First-principles data

* Bi2Te2Se (P2_1/m, #11), (010) surface, t_film = 10.8 Å: HSE12s (remark: doubtful: it includes the strain energy of another functional's geometry) surface energy per unit area 0.25 J m⁻²
* Ni4LaGe2 (I4/mcm, #140), (101) surface, t_film = 10.5 Å: r²SCAN mean distance to the closest neighbouring atom 2.418 Å, height difference between the highest and lowest nuclei in the film 9.515 Å, shortest nearest-neighbor distance 2.325 Å
* LuPo (Fm-3m), (110) surface, 10.9 Å film: r²SCAN mean distance to the closest neighbouring atom 3.052 Å, height difference between the highest and lowest nuclei in the film 9.254 Å, shortest nearest-neighbor distance 2.990 Å
* W5Ta2Ti (I4/mmm, #139), neutral W-on-Ti antisite, cell size N_atoms = 32: r²SCAN+SOC density of states N(E) averaged over approximately EF ± 0.4 eV 0.711 states/eV per atom